Lu on Hf's site in monoclinic HfO2 in P21/c (charge +1, spin 1, about C1 symmetry, nucleus: O with 3 Hf at 2.05 to 2.15 Å, 2.66 Å from the atom with the most spin) was studied in PBEsol on HSE06 geometries (remark: a lower, rearranged state exists), where its Fermi contact hyperfine coupling a_iso of ¹⁷O equals -2.59 MHz, its anisotropic part b of the ¹⁷O hyperfine interaction (A∥ = a_iso + 2b) equals -4.88 MHz and its ∫(ρ↑ − ρ↓) dV over the atom's Voronoi cell equals 0.069 electrons.